First-principles data

When zinc-blende SiSn is calculated with SCAN, the calculated E_gap is 0.74 eV.

We ran HSE on a two-dimensional structure of BiSbS3 (using the BiSbSe3 cell parameters) and found that its calculated E_gap is 1.10 eV.

When tungsten molybdenum oxide (W2MoO9) [P4/mmm] is calculated with r²SCAN, the atomic volume is 13.8 Å³/atom.

We ran PET-OMat-S (machine-learned potential) on Mn6SiSnC2 [P4/mmm] ((001) biaxial strain, ε = +1.2%) and found that its strain energy is 3.352 meV/atom and its half-trace of the in-plane stress tensor (compression negative) is 3.724 GPa.

We ran MACE-MPA-0 (machine-learned potential) on SnCa6SiN2 [Fm-3m] and found that its isotropic aggregate V_P is 5.538 km s⁻¹, its speed of sound (shear waves, polycrystal) is 3.320 km s⁻¹ and its Debye temperature Θ_D from the average sound velocity is 378.2 K.

We ran SevenNet-0 (machine-learned potential) on BaFe2OS2 [Pmmn] and found that its atomic volume is 22.7 Å³/atom.

We ran HSE on copper indium gallium oxide (Cu4In3GaO8) [P2/m] (uniaxial strain ε = +1% along [100]) and found that its calculated lowest direct bandgap is 1.903 eV.

When cubic lead fluoride ((001) biaxial strain, ε = +1.2%) is calculated with GGA-PBEsol, the m_e* is 0.70 m_e.